Calculated properties

- ClF3 adsorbed at the hydroxylated (111) facet of bixbyite-structured Y2O3 bearing 3.1 bridging OH groups per nm², coverage 0.52 per nm², intact: r²SCAN+rVV10 (remark: not checked against measurements; at best metastable, as a reacted form is lower in r2SCAN+rVV10) adsorption energy, negative when adsorption is favourable -2.45 eV
- amorphous SiO2 with 4.1 OH per nm², band of the symmetric Si-O stretch of O bonded to C and Si (mixed with the symmetric Si-O stretch of O bonded to two Si; motion of the slab's own bonds; one mode per cell) at the reacting site after the step O-H* + Si(nPr)(OMe)3 → O-Si(OMe)3* + C3H8, 1.5 nm² cell: PBEsol (remark: not checked against measurements; one small patch, and a learned potential made the glass; the product may have lower forms; less sure, as it couples to atoms that were held; rough, from few k-points) in-plane IR intensity per cell (x + y) 150 km/mol
- bare tetragonal SrTiO3(001), TiO2-ended, ordered monolayer of the thiol C18H38S (R-SH → RS* + H*, R = octadecyl, H* on a surface anion), 3.3 molecules per nm², 1 per cell: r²SCAN+rVV10 on rev-vdW-DF2 geometries (remark: not checked against measurements) average reaction energy per adsorbate (uncoated surface and gas as reference, negative = favourable) -2.69 eV
- amorphous multicomponent oxide with In, Ga and Zn cations in a mole ratio of 10:1:1, In atom (bonded to 5 O; to 6 O without the defect; 2.69 Å from the defect) at an O vacancy (charge 0; the missing O was bonded to 4 In; nearest metals In at 1.8 Å, In at 2.0 Å, In at 2.4 Å, In at 2.7 Å and In at 3.9 Å): r2SCAN (remark: not checked against measurements; a learned potential made the glass; with the core hole its sign may differ) initial-state In 1s core-level shift (CLS) from the mean In binding energy in the defect-free film 0.70 eV, initial-state contribution to the In 1s binding energy shift, referenced to the same atom with no defect present 0.18 eV
- Zr in place of one Mo atom 4.6 Å below the Mo(100) surface: r²SCAN+rVV10 on rescaled rev-vdW-DF2 geometries (remark: the same calculation in rev-vdW-DF2 missed its lab check on pure metals) substitution energy of Zr for Mo relative to bulk Zr and bulk Mo 0.25 eV
- F⁻-mediated splitting of SiHF2-GeH3 (SiGe model cluster) at its Si–Ge bond under aqueous conditions, 3 further explicit waters, etchant at 1 mol/L, associative path: DLPNO-CCSD(T)/CBS//B3LYP-D4 plus ωB97M-V/SMD solvation (remark: this method missed its lab check; ωB97M-V's barriers for Ge and SiGe are far above those from measured etch rates) Gibbs free energy of activation ΔG‡ at 25 °C for the greatest climb from the reactants or any previously reached minimum 44.3 kJ/mol, log10 of the reaction rate per bond in 1/s from the Eyring equation at 25 °C with 1 M etchant 5.0
- a shorted capacitor of wurtzite Al0.67Sc0.33N (0001) between Mo(110) electrodes, 8 cation planes thick, ordered alloy with zigzag chains of the rarer cation, bcc Mo strained to fit the film, abrupt single-domain model, with 1/3 N added for each outermost cation at its top interface, polarized toward the top interface, at the interface that the polarization points toward: r²SCAN+rVV10 (remark: not checked against measurements) surface density of contacts between the film's N and the electrode's Mo 10.9 per nm², min. contact length (film N to electrode Mo) 1.99 Å, mean contact distance d(N_film–Mo_electrode) 2.07 Å, surface density of contacts between the film's Sc and the electrode's Mo 13.3 per nm², min. contact length (film Sc to electrode Mo) 2.97 Å, mean contact distance d(Sc_film–Mo_electrode) 3.52 Å
- h-boron nitride (space group P6_3/mmc), N_{B}–Mg_{B} pair, at the measured lattice, charge +2, spin 1/2, about C1 symmetry, nucleus: N with 2 B at 1.43 Å and 1 Mg at 1.97 Å, with the most spin: HSE06 p-orbital spin population in the atom's PAW sphere 0.452 electrons
- a shorted capacitor of tetragonal (P4mm) PbZr0.5Ti0.5O3 (001) between TiN(001) electrodes, 16 cation planes thick, ending in (Zr,Ti)O2 below and PbO above, ordered alloy, rock-salt TiN strained to fit the film, abrupt single-domain model, polarized toward the top interface: HSE06 band edges on the r²SCAN+rVV10 line-up (remark: this method missed its lab check; the electrode is strained by up to 5.5%; sensitive to spin) conduction-band offset from the electrode Fermi level (P away from the interface) 0.62 eV, φ_Bn at the interface where P points from the film into the electrode 0.69 eV, hole Schottky barrier height with polarization pointing away from the interface 2.91 eV, hole injection barrier at the electrode to which the polarization points 2.84 eV
- a-GaZnO (Ga:Zn = 2:1), O atom (bonded to 2 Ga and 1 Zn; 3.11 Å from the defect) at an O vacancy holding one H (charge -1; as H on metal; the missing O was bonded to 2 Ga and 1 Zn; nearest metals Zn at 1.8 Å, Ga at 1.8 Å, Ga at 2.4 Å, Ga at 3.0 Å and Ga at 3.2 Å): r2SCAN (remark: such values missed their lab check; a learned potential made the glass; it may ionize in a larger cell; metals trap two of the electrons) ¹⁷O C_Q -4.42 MHz, EFG tensor asymmetry 0.83
- gaseous BaCl, name: barium monochloride: G0W0@ωB97X-D3(BJ)//ωB97X-D3(BJ) (remark: not checked against measurements) negative of the energy of occupied level 1 relative to vacuum, counted from the highest, degenerate levels grouped 5.1 eV, negative of the energy of occupied level 2 relative to vacuum, counted from the highest, degenerate levels grouped 10.3 eV, negative of the energy of occupied level 3 relative to vacuum, counted from the highest, degenerate levels grouped 10.7 eV, negative of the energy of occupied level 4 relative to vacuum, counted from the highest, degenerate levels grouped 22.6 eV
- Si2N2O (space group Cmc21), B on Si's site next to O on N's site, in its lowest form at each charge: HSE06 (remark: the pair may not be bound; not checked against measurements) E_f(strained) − E_f(unstrained) for q = -2 at E_F = E_VBM, hydrostatic ΔV/V_0 = -1.5% 25 meV, E_f(strained) − E_f(unstrained) for q = -2 at E_F = E_VBM, hydrostatic ΔV/V_0 = +1.5% -16 meV, strain-induced shift in formation energy under +2% in-plane biaxial strain on (001), q = -2, E_F = E_VBM -313 meV, change in defect formation energy at -1% strain under uniaxial stress along [100], charge state -2, Fermi level at the VBM 31 meV, change in defect formation energy at +1% strain under uniaxial stress along [100], charge state -2, Fermi level at the VBM -61 meV
- ordered Hf0.5Zr0.5O2 (space group Pc), v_{O}–Sc_{Hf} pair, polar orthorhombic phase, Hf and Zr in alternate (001) planes, charge 0, spin 1/2, on the O site with 2 Hf and 1 Zr at a mean 2.11 Å, about C1 symmetry, nucleus: O with 2 Hf at 2.02 to 2.20 Å and 1 Zr at 2.15 Å, 4.06 Å from the atom with the most spin: HSE06 smallest-magnitude principal value of the ¹⁷O hyperfine tensor -5.79 MHz, ¹⁷O A-tensor eigenvalue of intermediate magnitude -5.99 MHz, principal component of A(¹⁷O) with the largest absolute value -12.0 MHz, A_iso^core(¹⁷O) 1.30 MHz
- non-crystalline As2Se3, reaction As-As + H2 → As-H + H-As of one molecule with one As-As bond, at the bond with the lowest transition state found: r²SCAN on r²SCAN+rVV10 geometries (remark: barely checked against measurements; a learned potential made the glass; probably about 0.2 eV too low, to judge by coupled cluster on molecules) activation energy E_a from the lowest-energy pre-reaction state at the bond 1.65 eV
- low-density amorphous structure of InGaZnO4 at 5.24 grams per cubic centimetre, O atom (neighbours Ga at 1.85 Å (which has 4 O), Ga at 1.86 Å (4 O), In at 2.14 Å (5 O)), defect-free, quenched sample 7, 1 eV broadening, energy scale calibrated to ZnO's measured peak: r²SCAN with a full core hole (remark: such values missed their lab check; a learned potential made the glass) O K-edge absorption onset at a cross section of 0.25 Mb 532.28 eV, O K-edge absorption centroid position in the 528–548 eV window 538.62 eV, oxygen K-edge absorption peak energy (1st of 3 peaks) 536.5 eV, hν at the 2nd of 3 O K-edge absorption maxima 541.0 eV, energy of the 3rd of 3 absorption maxima at the oxygen K edge 546.3 eV
- Si2CN4 (space group Aea2), interstitial Mn: r²SCAN with HSE06 band edges (remark: a lower state may be missing; less sure for a partly filled d or f shell; the host's gap may be too narrow) (+/0) CTL above the VBM 3.18 eV, (+/0) CTL below the CBM 2.59 eV, (0/-) CTL above the VBM 3.79 eV, (0/-) CTL below the CBM 1.98 eV, (-/2-) CTL above the VBM 4.13 eV, (-/2-) CTL below the CBM 1.64 eV